Computed values

Si on Hf's site next to interstitial N in monoclinic HfO2 (space group P21/c) (charge +2, spin 1/2, about C1 symmetry, nucleus: Hf with 7 O at 1.99 to 2.26 Å, 3.2 Å from the atom with the most spin) was studied in PBEsol on HSE06 geometries (remark: the isotropic part lacks core polarization), where its ¹⁷⁷Hf Fermi contact hyperfine interaction equals 6.49 MHz and its dipolar ¹⁷⁷Hf hyperfine coupling constant T (A∥ = a_iso + 2T) equals 1.04 MHz.